Simulation summary

hexagonal Ta₂N (P3̄1m), +2.4% uniaxial strain along [0001], other dimensions held; PET-OMat-S (machine-learned potential); energy relative to the unstrained cell 9.933 meV/atom; uniaxial stress, positive in tension 9.680 GPa
Hf3NbO8 (Pmm2), -0.75% uniaxial strain along [001]; PET-OMAD-S (machine-learned potential); energy relative to the unstrained cell 0.563 meV/atom; uniaxial stress, positive in tension -2.338 GPa
Ag₂ClBr (R3̄m), +3% biaxial strain in the (0001) plane; PET-OMat-S (machine-learned potential); energy relative to the unstrained cell 5.167 meV/atom; mean in-plane stress, positive in tension 1.140 GPa
CoCuAl3 (P3m1), -2% biaxial strain in the (11-20) plane; EAM (force field); energy relative to the unstrained cell 3.429 meV/atom; mean in-plane stress, positive in tension -1.812 GPa
BiSc₂SbSe₄Te₂, 2D sheet, -1% biaxial strain in its plane; PET-OMat-S (machine-learned potential); energy relative to the unstrained cell 1.662 meV/atom; mean in-plane stress, positive in tension -0.940 N/m
Si₃CGe₂ (Cm), +2% biaxial strain in the (010) plane; DFT-PBEsol (remark: doubtful); energy relative to the unstrained cell 7.845 meV/atom
ZnMg₂O₃ (P3̄m1), +1.2% biaxial strain in the (0001) plane; MACE-MPA-0 (machine-learned potential); energy relative to the unstrained cell 3.005 meV/atom; mean in-plane stress, positive in tension 3.999 GPa
Mg4CuO5 (I4/mmm), +2% biaxial strain in the (001) plane, other dimensions held; PET-OMat-S (machine-learned potential); energy relative to the unstrained cell 7.881 meV/atom; mean in-plane stress, positive in tension 6.209 GPa
CdLi₂SiS₄ (I4̄), -1% uniaxial strain along [001]; DFT-PBE; energy relative to the unstrained cell 0.189 meV/atom; uniaxial stress, positive in tension -0.278 GPa
Cu4TiS4 (I-42m), -4.5% biaxial strain in the (001) plane; DFT-PBEsol; energy relative to the unstrained cell 30.64 meV/atom; mean in-plane stress, positive in tension -6.651 GPa
2H-CuAlO2 (P63/mmc), -4.5% uniaxial strain along [0001]; CHGNet 0.3.0 (machine-learned potential); energy relative to the unstrained cell 28.04 meV/atom; uniaxial stress, positive in tension -19.96 GPa
Mo₇Ti (P2/m), +1.8% shear strain between [100] and [010]; PET-OMAD-S (machine-learned potential); energy relative to the unstrained cell 1.503 meV/atom; shear stress 1.765 GPa
MoTa₅C₆ (C2/m), +3.6% shear strain between [010] and [001]; SevenNet-0 (machine-learned potential); energy relative to the unstrained cell 5.070 meV/atom; shear stress 4.088 GPa
CuPt-ordered InAlP2 (R3m), -1.5% biaxial strain in the (0001) plane; DFT-PBE; energy relative to the unstrained cell 5.131 meV/atom; mean in-plane stress, positive in tension -2.370 GPa
AlInO₃ (Cm), -1% biaxial strain in the (010) plane; MACE-MPA-0 (machine-learned potential); energy relative to the unstrained cell 2.018 meV/atom; mean in-plane stress, positive in tension -2.757 GPa
Ti5CoSb2 (I4/mcm), -1.5% biaxial strain in the (100) plane; PET-OMAD-S (machine-learned potential); energy relative to the unstrained cell 4.955 meV/atom; mean in-plane stress, positive in tension -3.266 GPa
SnSi₅ (P3m1), -1% biaxial strain in the (0001) plane; PET-MAD-S 1.6 (machine-learned potential); energy relative to the unstrained cell 2.359 meV/atom; mean in-plane stress, positive in tension -1.713 GPa
Pb₂TeSeO₆ (Pm), -1% uniaxial strain along [010]; SevenNet-l3i5 (machine-learned potential); energy relative to the unstrained cell 0.242 meV/atom; uniaxial stress, positive in tension -0.444 GPa
Ge₉Si₇ (Pm), -2.4% biaxial strain in the (100) plane; GFN1-xTB (tight binding); energy relative to the unstrained cell 12.36 meV/atom; mean in-plane stress, positive in tension -3.681 GPa
Sn₂Ag₃Au₃ (Amm2), -3.6% biaxial strain in the (001) plane, other dimensions held; MACE-MPA-0 (machine-learned potential); energy relative to the unstrained cell 28.36 meV/atom; mean in-plane stress, positive in tension -7.315 GPa
WHfO₅ (Pmn2₁), -2.4% uniaxial strain along [100]; PET-OMat-S (machine-learned potential); energy relative to the unstrained cell 6.957 meV/atom; uniaxial stress, positive in tension -6.416 GPa
AuAlSe2, sheet, +3% biaxial strain in its plane; DFT-PBE; energy relative to the unstrained cell 10.77 meV/atom; mean in-plane stress, positive in tension 1.273 N/m
rock-salt ScAs (Fm3̄m), +2% biaxial strain in the (001) plane; PET-OMat-S (machine-learned potential); energy relative to the unstrained cell 9.976 meV/atom; mean in-plane stress, positive in tension 3.670 GPa
GeSn₂N₄ (P2₁/m), +3% uniaxial strain along [001], other dimensions held; DFT-PBEsol; energy relative to the unstrained cell 7.891 meV/atom; uniaxial stress, positive in tension 5.762 GPa